First-principles data

r2SCAN+rVV10 run on Ca2CdSnTe4 [P4/mmm, tetragonal] finished: density = 5.51 g/cm³, energy above competing phases = 53 meV/atom, cohesive energy = 3.50 eV/atom, states at Fermi level = 0.07 per eV per atom
DFT (r2SCAN) run on SrB3C3 [Pm-3n] finished: density = 4.48 g/cm³, energy above competing phases = 391 meV/atom, cohesive energy = 6.14 eV/atom, states at Fermi level = 0.13 per eV per atom
r2SCAN+rVV10 run on SnCN2 [R-3m, rhombohedral] finished: volume = 16.0 Å³/atom
r2SCAN+rVV10 run on Na2ZnSiSe3S [P1, triclinic] finished: shear modulus = 15 GPa, Young's modulus = 40 GPa
DFT (r2SCAN) run on MgHf14N14Cl14 [R-3, rhombohedral] finished: bulk modulus = 61 GPa
DFT (r2SCAN) run on AlF4 [I4_1/amd, tetragonal] finished: magnetic moment = 0.00 μB/atom
hybrid DFT (HSE06) run on Mg5Zn2O7 [Cmc2_1, orthorhombic] finished: volume = 11.8 Å³/atom
an optimally tuned hybrid (PBE-based) run on Ta3NbO4(AsO4)4 [P4] finished: tuned share of exact exchange at short range = 24.6 %, spread of the Wannier function that it's tuned on = 1.12 Å²
DFT (r2SCAN) run on Sr4La2Bi2Mg3NiTa4O24 [P-1, triclinic], (1-11) surface plane, against: InP (remark: from the mean of two faces 1.3 eV apart; about 1.0 eV less on a face of like energy) finished: semilocal ionisation energy = 4.86 eV, semilocal electron affinity = 1.70 eV
DFT (r2SCAN) run on Ca7Sc2O10 [P-1, triclinic], (110) surface plane finished: surface energy = 0.96 J/m2
DFT (r2SCAN) run on HgB4O7 [Pmn21] finished: bulk modulus = 144 GPa
DFT (r2SCAN) run on BaLaAu2Zn [Pmmn, orthorhombic] finished: formation energy = -0.64 eV/atom
r2SCAN+rVV10 run on Si5B11C5P11 [Pmm2], (110) surface (remark: may be polar) finished: surface energy = 2.78 J/m2
r2SCAN with independent particles and HSE06's gap run on LiCd2Zn2AlS6 [P1, triclinic], gap: HSE06, wavelength: 589, thickness: 500 finished: spread of the onset of absorption between polarisations = 0.19 eV, absorption coefficient at 589 nm = 0.00 per μm, limiting solar efficiency of a film 500 nm thick = 1.8 %, electronic permittivity by independent particles = 4.84, Abbe number = 18.8
hybrid DFT (HSE06) run on Bi12MnGa11O48 [Cmmm, orthorhombic] (remark: the magnetic order is undecided) finished: largest atomic moment = 2.74 μB, magnetisation = 0.04 T
DFT (r2SCAN) run on NbSbO5 [P-1, triclinic] finished: bulk modulus = 129 GPa
DFT (r2SCAN) run on MgSnAs2 [P-4m2, tetragonal] finished: volume = 27.5 Å³/atom
DFT (r2SCAN) run on Y2FeOs3Si4 [P-4m2, tetragonal], V_Y⁰ defect finished: change of the net moment by a vacancy = 0.74 μB
hybrid DFT (HSE06) run on CuPS [Pnma, orthorhombic] finished: computed band gap = 0.53 eV
hybrid DFT (HSE06) run on BaSr3Cu12O16 [Immm, orthorhombic] finished: density = 5.32 g/cm³, energy above competing phases = 4 meV/atom
DFT (PBEsol) run on LaErPt4 [F-43m] finished: formation energy = -1.08 eV/atom
DFT (r2SCAN) run on ZrZnGe [Pnma, orthorhombic], (101) surface plane finished: work function = 4.67 eV
DFT (r2SCAN) run on InGaN2 [P3m1, trigonal] finished: magnetic moment = 0.00 μB/atom
hybrid DFT (HSE06) run on InGaTe2 [Pnma, orthorhombic] finished: computed least direct gap = 1.12 eV, computed band gap with spin-orbit coupling = 1.00 eV